{"formula": "aqueous-phase ligand substitution [Ni(H₂O)₆]²⁺ + CO₃²⁻ → [Ni(CO₃)(H₂O)₄] + 2 H₂O", "case": "ligand, in any protonation state: carbonate", "xc": "ωB97M-V/SMD//B3LYP-D4 with 12 explicit outer waters", "remark": "this method missed its lab check; the method's mean absolute error on like measurements is 1.8 log units", "log K for binding at 25 °C": 8.6, "ΔG°_rxn(25 °C) [kJ/mol]": -49.2}
{"formula": "[Ti(H₂O)₆]³⁺(aq) + Cl⁻(aq) ⇌ [TiCl(H₂O)₅]²⁺(aq) + H₂O", "xc": "PBE0-D3(BJ)/SMD//B3LYP-D4 with 12 explicit outer waters", "remark": "the same calculation in ωB97M-V/SMD missed its lab check; the method's mean absolute error on like measurements is 2.2 log units", "log K for binding at 25 °C": -3.2}